Computed values

* La8Mn4O17 in C2: r2SCAN net magnetic moment 0.62 μB/atom
* SrO in P63/mmc, started as P63/mmc: LDA density 4.442 g/cm³, mean distance to the nearest neighbour 2.427 Å, lattice constant a 4.203 Å, lattice constant c 5.064 Å, shortest distance from Sr to another atom 2.427 Å; vs observed: SrO (Fm-3m): density = 5.04 g/cm³
* Li6SbBi in R-3m, +1% biaxial strain in the (0001) plane, other dimensions held: SCAN hole mass (harmonic mean over directions) 0.222 m_e, mean in-plane stress, positive in tension 0.864 GPa
* Cs6OBr4 in R-3c, -1.6% biaxial strain in the (0001) plane: PET-OMAD-S (machine-learned potential) energy relative to the unstrained cell 1.496 meV/atom, mean in-plane stress, positive in tension -0.372 GPa
* Ga2B2N3P in Pmm2: rev-vdW-DF2 volume 13.7 Å³/atom
* LaYO3 in P3m1, -1.5% biaxial strain in the (10-10) plane: LDA volume 14.2 Å³/atom
* Cd2Zn3S5 in R3m, +3.6% biaxial strain in the (0001) plane: PBEsol lattice constant a 4.047 Å, lattice constant c 47.27 Å, density 4.320 g/cm³, mean distance to the nearest neighbour 2.379 Å, shortest distance from S to its first shell of neighbours 2.318 Å, longest distance from S to its first shell of neighbours 2.527 Å
* SnGe in Pm: GFN1-xTB (tight binding) volume 28.3 Å³/atom
* ScInN2 in R-3m, -2.25% uniaxial strain along [0001]: HSE03 calculated band gap 3.00 eV
* TiSi3O8 in C2/m: PBE0 calculated band gap 4.31 eV
* HfNi3Si2Ge2 in Pm, at 3 GPa: LDA density of states within about 0.2 eV of the Fermi level 0.425 states/eV per atom
* W2Mo3 in C2/m: PBE density of states within about 0.2 eV of the Fermi level 0.543 states/eV per atom